First-principles data

Calculations on the (0001) beta-Si3N4 surface (7.2 Å thick film) with LAK (remark: doubtful: it includes the strain energy of another functional's geometry) yield a specific surface energy of 3.03 J/m^2. Experimentally, Si3N4 (phase not stated) has a mean surface energy of 1.8 J/m² (clean powder surface).
Calculations on Se(i) (q = 0) in Ir3Te4Se4 (space group No. 2) (supercell size: 33 atoms) with rev-vdW-DF2 yield a DOS near EF (about ±0.4 eV) of 0.447 states/eV per atom.
Calculations on the (110) beta-SiC surface (10.8 Å thick hydrogen-passivated film) with PBE+D3 yield an E_vac − E_VBM of 5.08 eV.
With PBEsol, we obtain for chalcopyrite AgInS2 a formation energy of -0.44 eV atom⁻¹.
Calculations on BaTiS2O (space group No. 123) with PBEsol yield a calculated energy band gap of 0.16 eV.
Calculations on v(Co) (q = 0) in CoSb3 (space group No. 204) (32-atom supercell, Co-rich conditions) with PBE (remark: doubtful) yield a formation energy E_f of 1.95 eV.
Calculations on Au(Ru) in TaRuCoAl (space group No. 99) (1 in every 8 substituted) with PBEsol yield a substitutional energy of 1.42 eV.
With LDA, we obtain for the (111) surface of L12 PtNi3 (space group Pm-3m) (6.3 Å film) (remark: doubtful: it includes the strain energy of another functional's geometry) a specific surface energy of 2.68 J/m^2.